(0001) face of ruthenium with 25% of its hcp hollows filled by oxygen in a 2×2 superstructure, surface Ru atom (bonded to O and 9 Ru, and to F of the adsorbate; 1.1 Å below the adsorbate-free surface's top heavy atom; one of 2 alike) beside reacted hexafluorobutadiene (split into F (on Ru) and C4F5 (on O and Ru)), surface coverage 0.99 nm⁻² / RPBE ΔSCF on r2SCAN+rVV10 geometries (remark: its lab check passed, but had no case like this; other products may be lower) / Ru 3d5/2 BE (vs. E_F, one-point calibration to experiment): 280.21 eV / E_B(Ru 3d5/2) − E_B(substrate Ru 3d5/2): 0.21 eV
bare RuAl(110), surface Ru atom (bonded to 6 Al and 4 Ru, and to Al of the adsorbate; level with the adsorbate-free surface's top heavy atom) beside reacted AlMeCl2 (split into CH3AlCl (on Ru) and Cl (on Al and Ru)), coverage 1.00 per nm² / r2SCAN ΔSCF on r2SCAN+rVV10 geometries (remark: its lab check passed, but had no case like this; its calibration, in a metal, may not carry over; other products may be lower) / Ru 3d5/2 BE (vs. E_F, one-point calibration to experiment): 278.67 eV